First-principles data

PW91 run on GaAlN2 in P3m1 (remark: doubtful: it includes the strain energy of another functional's geometry) finished: relative energy E_rel (reference: Pmn21 structure) = 3.65 meV per atom